- rhombohedral Cu3Sr2Ge (R-3m, No. 166): HSE06 elastic constant C33 62.49 GPa, elastic constant C44 14.68 GPa, Poisson's ratio (Hill) 0.326, polycrystalline P-wave velocity 3.547 km s⁻¹, isotropic aggregate VS 1.802 km s⁻¹, Debye temperature from elastic constants 219.2 K
- trigonal Pb3GeSn2 (P3m1, No. 156): HSE06 elastic constant C33 67.08 GPa, elastic constant C44 15.62 GPa, Poisson's ratio (Hill) 0.288, polycrystalline P-wave velocity 2.911 km s⁻¹, isotropic aggregate VS 1.588 km s⁻¹, Debye temperature from elastic constants 159.4 K